Simulation summary

| Formula | Method | Remark | r(N···H) of the scissile bond in the transition structure [Å] | Imaginary frequency of the transition state (magnitude, rigid slab) [cm-1] | Total net Bader charge of the adsorbed species in the TS geometry [e] | Zero-point energy correction to the forward activation energy [eV] |
|---|---|---|---|---|---|---|
| reaction Hf(N(CH3)2)3(NH3)* → Hf(N(CH3)2)3(NH2)* + H* on Hf/N-terminated HfN(100) | rev-vdW-DF2 | the barrier may be too low, as DFT didn't follow the whole path | 1.28 | 1135 | -0.79 | -0.08 |